1. monoclinic zirconium(IV) oxide (space group P2_1/c), substitutional lithium impurity at the zirconium site, overall spin moment 0 μB when the defect charge is -1, 1 μB when it is -2: HSE06 (remark: one charge is never the lowest (negative U); one vibration describes it poorly; the host also self-traps holes; from an extrapolated curve; such barriers missed their lab check, and real ones can be far lower) classical thermal barrier for hole capture from the 1D configuration-coordinate model, starting charge state -2 0.52 eV, Marcus-theory energy barrier to hole capture, initial charge -2 0.14 eV
2. β-Si3N4 (space group P63/m), interstitial Ag, net spin 1 μB at charge 0 and 0 μB at charge -1: DD-r²SCAN (remark: such barriers missed their lab check, and real ones can be far lower) height of the crossing point above the initial-state minimum in the configuration coordinate diagram, electron capture at q = 0 0.27 eV, Eb (Marcus), electron capture, q = 0 0.08 eV
3. monoclinic hafnium(IV) oxide, substitutional arsenic impurity at the oxygen site, at the O site with 3 Hf neighbors (average distance 2.08 Å), spin moment 1 μB in the 0 charge state and 0 μB in the -1 charge state: r2SCAN (remark: one charge is never the lowest (negative U); the host also self-traps holes; from an extrapolated curve; such barriers missed their lab check, and real ones can be far lower) classical thermal barrier for hole capture from the 1D configuration-coordinate model, starting charge state -1 1.17 eV
4. diamond cubic elemental silicon, hydrogen-silver pair (H_i–Ag_Si), overall spin moment 2 μB when the defect charge is 0, 1 μB when it is -1: HSE06 (remark: the spin is unsure; from an extrapolated curve; such barriers missed their lab check, and real ones can be far lower) height of the crossing point above the initial-state minimum in the configuration coordinate diagram, electron capture at q = 0 0.19 eV
5. bixbyite diindium trioxide (space group Ia-3), substitutional chromium impurity at the indium site, at the In site with 6 O neighbors (average distance 2.19 Å), spin moment 1 μB in the +2 charge state and 2 μB in the +1 charge state: HISS (remark: the carrier changes its orbital on the way; such barriers missed their lab check, and real ones can be far lower) height of the crossing point above the initial-state minimum in the configuration coordinate diagram, electron capture at q = +2 0.36 eV, Eb (Marcus), electron capture, q = +2 0.49 eV
6. β-gallium sesquioxide (space group C2/m), substitutional carbon impurity at the oxygen site, at the O site with 3 Ga neighbors (average distance 1.91 Å), spin moment 1 μB in the +3 charge state and 0 μB in the +2 charge state, with the +3 charge state in a metastable structure: r2SCAN (remark: it has rearranged away from the named sites; one charge is never the lowest (negative U); such barriers missed their lab check, and real ones can be far lower) height of the crossing point above the initial-state minimum in the configuration coordinate diagram, electron capture at q = +3 0.15 eV, Eb (Marcus), electron capture, q = +3 0.19 eV
7. alpha-quartz SiO2 (space group P3221), interstitial O, net spin 0 μB at charge 0 and 1 μB at charge -1: HISS (remark: a lower electronic state was found; one vibration describes it poorly; such barriers missed their lab check, and real ones can be far lower) classical thermal barrier for hole capture from the 1D configuration-coordinate model, starting charge state -1 0.13 eV
8. hafnon (hafnium(IV) silicate), hydrogen interstitial, overall spin moment 0 μB when the defect charge is +1, 1 μB when it is 0: HISS (remark: one charge is never the lowest (negative U); the carrier changes its orbital on the way; one vibration describes it poorly; from an extrapolated curve; such barriers missed their lab check, and real ones can be far lower) height of the crossing point above the initial-state minimum in the configuration coordinate diagram, electron capture at q = +1 0.64 eV